Task: estimate the HSE06 result for a Ga–S defect pair (Ga_Si–S_C) in 4H-silicon carbide (4H polytype, charge 0, spin 1/2, on the hexagonal site of C and the hexagonal site of Si, about C1 symmetry, nucleus: Si with 3 C at 1.83 to 1.84 Å and 1 S at 2.19 Å, with the most spin) (remark: may not be the lowest state of this charge; the cell is far too small for this state; sensitive to the k-mesh; the isotropic part lacks core polarization).
Answer: ²⁹Si principal hyperfine coupling constant (smallest in magnitude) -12.5 MHz, median-magnitude eigenvalue of A(²⁹Si) -12.7 MHz and ²⁹Si HF tensor principal value A_ii (largest in magnitude) -52.9 MHz

Q: What does r2SCAN with HSE06 band edges give for interstitial C in MgZnO2 in Pmc21 (an ordered alloy) (remark: a lower state may be missing; a charge may not be stable; a further charge may be stable)?
A: The maximum stable charge state, q_max is 4 e.

Task: estimate the transition-state theory on rev-vdW-DF2 with r2SCAN+rVV10's prefactor result for a lone osmium adatom on monolayer MoSe2 (remark: the same calculation in r2SCAN+rVV10 missed its lab check on barriers; the adatom is metastable, as it's lower once it enters or rearranges the surface; assumes that the spin changes freely along the path).
Answer: single-path hopping rate in the most favorable direction at 25 °C 2.1e-12 s⁻¹, single-path hopping rate in the most favorable direction at 100 °C 2.2e-07 s⁻¹, single-path hopping rate in the most favorable direction at 250 °C 0.11 s⁻¹ and single-path hopping rate in the most favorable direction at 400 °C 170 s⁻¹

Q: What does DD-PBE0 on HSE06 geometries give for Li on Ga's site next to Ti on Ga's site in β-Ga2O3 in C2/m (charge 0, spin 1/2, on the Ga site with 4 O at a mean 1.84 Å and the Ga site with 6 O at a mean 2.00 Å, about C1 symmetry, nucleus: Ga with 6 O at 1.92 to 2.08 Å, 2.01 Å from the atom with the most spin) (remark: the sign means little, as η is near 1)?
A: The e²qQ/h for ⁶⁹Ga is -9.52 MHz.

Task: estimate the B3LYP-D4/C-PCM result for TS2 for Si–O bond cleavage in Si(OSiH3)(OH)2-OSiH3 (SiO2 cluster model) by aqueous HF2⁻ (1 further explicit water, etchant at 1 mol/L, associative path; at this point: Si-O breaks and H transfer).
Answer: length of the Si–O bond to the leaving group 1.958 Å and imaginary frequency magnitude 82 cm-1

Task: estimate the r2SCAN result for a substitutional Fe impurity at the Be site (Fe_Be) in α-beryllia.
Answer: nearest-neighbour Fe–O distance, charge state -2 1.93 Å, Fe dopant offset from the lattice site at q = -2 0.21 Å, nearest-neighbour Fe–O distance, charge state -3 1.89 Å and Fe dopant offset from the lattice site at q = -3 0.32 Å

Task: estimate the PBEsol ΔSCF on r2SCAN+rVV10 geometries result for a C atom (in C9H21O6Ti; bonded to H, O and 2 C; one of 2 alike) of the adsorbed product of the step O-Ti(OiPr)3* + O3 → O-Ti(OiPr)2(OCMe2-OOOH)* (earlier: Ti(OiPr)4 binds at O-H and loses OiPr as iPrOH) on hydroxylated anatase TiO2(001) at a terminal OH coverage of 4.7 nm⁻² (surface coverage 0.78 nm⁻²) (remark: not checked against measurements; the real surface's full reconstruction is left out; the product may have lower forms).
Answer: core-level C 1s binding-energy shift (relative to C bonded to H, O and 2 C in gaseous Ti(OiPr)4) -0.45 eV

Task: estimate the PBEsol with a finer k-mesh on r2SCAN+rVV10 geometries result for a short-circuited TiN(111)/Al0.67Sc0.33N(0001)/TiN(111) capacitor with a wurtzite film and Ti-terminated electrodes (8 cation planes thick, ordered alloy with zigzag chains of the rarer cation, rock-salt TiN strained to fit the film, single domain, with 1/3 F added for each outermost cation at its top interface, at the bottom electrode) (remark: the same calculation in r2SCAN+rVV10 missed its lab check; the electrode is strained by up to 5.6%; an interface reacted; a band edge is near the Fermi level in r2SCAN+rVV10, so carriers may spill into the film; includes any change in the interface's bonding).
Answer: Φ_n(P away from electrode) − Φ_n(P toward electrode) -1.12 eV

Q: What does transition-state theory with Eckart tunneling on PW6B95-D3(BJ)//ωB97X-D3(BJ) give for the gas-phase ligand exchange Ti(N(CH3)2)2Cl2 + SiH3N(CH3)2 → Ti(N(CH3)2)3Cl + SiH3Cl (remark: not checked against measurements)?
A: The log10 rate constant (cm3 molecule-1 s-1, 100 °C, high-P limit) is -24.9, the log10 rate constant (cm3 molecule-1 s-1, 200 °C, high-P limit) is -23.2, the log10 rate constant (cm3 molecule-1 s-1, 300 °C, high-P limit) is -22.2 and the log10 rate constant (cm3 molecule-1 s-1, 400 °C, high-P limit) is -21.4.

Task: estimate the rev-vdW-DF2 result for the band of the O-H stretch of hydrogen-bonded OH bonded to Al and Si (one mode per cell) at the reacting site after the step O-SiMe3* + AlMe3 → O-AlMe2* + SiMe4 (earlier: SiMe3(NMe2) binds at O-H and loses NMe2 as HNMe2) on (101)-oriented alpha-cristobalite SiO2 with 4.9 Q3 Si-OH surface sites per nm² (simulation cell of 1.6 nm²) (remark: such values missed their lab check in r2SCAN+rVV10; the product may have lower forms).
Answer: vibrational frequency in the harmonic approximation 3376 cm-1

Q: What does optB88-vdW//rev-vdW-DF2 give for H2O on the dmpd-covered Ru(0001) surface (1.3 dmpd nm⁻²) (1.59 nm² cell, dmpd: 2,4-dimethylpentadienyl) (remark: the same calculation in rev-vdW-DF2 missed its lab check on clean surfaces)?
A: The adsorption energy ΔE_ads (exothermic negative) is -0.53 eV.

Q: What does RPBE//rev-vdW-DF2 give for CHCHCHCCHCH* → CHCHCCHCCH* + H* on Rh(100)?
A: The E_TS − E_IS, with the adsorbed reactant as initial state is 0.72 eV.

Q: What does r2SCAN+rVV10 give for polar orthorhombic (Pca21) ZrO2 with Ce on 12.5% of the cation sites ((001) film at 0% biaxial strain, one quasi-random Zr28Ce4O64 cell, uniform polarization reversal with oxygen crossing the cation planes, through Pbcm) (remark: not checked against measurements)?
A: The polarization switching barrier is 131.9 meV per formula unit, the E_reversed − E_initial (dopants fixed in place) is -0.2 meV per formula unit and the ½ΔP on switching, c-axis component is 70.9 μC cm⁻².

Q: What does r2SCAN give for an ordered alloy formed by replacing 1 out of every 8 Ga atoms with Cd in gallium(III) arsenide (GaAs) in F-43m, #216 (Ga7CdAs8 (F-43m), uncharged cell, pure shear stress on (111) along [11-2], other stresses zero) (remark: not checked against measurements; earlier instabilities weren't tested)?
A: The ideal shear strength (first maximum of the true stress) is 5.52 GPa, the critical engineering shear strain at the stress peak is 35 % and the relative change in ideal shear strength τ_max vs. the pure host is -13.1 %.

Q: What does PBEsol on r2SCAN+rVV10 geometries give for a ferroelectric Pca2_1 ZrO2(001) film sandwiched between Ta-terminated TaC(111) electrodes under short-circuit conditions (8 cation monolayers, rocksalt TaC epitaxially strained to the ferroelectric, atomically sharp interfaces, monodomain, P referenced to the Fm-3m fluorite phase) (remark: not checked against measurements)?
A: The normal component of the electric field within the film (negative if directed against the polarisation) is 4.1 MV/cm.

Task: estimate the PBEsol on r2SCAN geometries result for Cd diffusing interstitially in tungsten semicarbide (W2C) in P-31m, #162 (remark: not checked against measurements).
Answer: migration energy in the (001) plane 1.31 eV, activation energy for migration in three dimensions 3.27 eV and dissolution energy of Cd at the rate-limiting saddle point (reference: bulk cadmium) 8.36 eV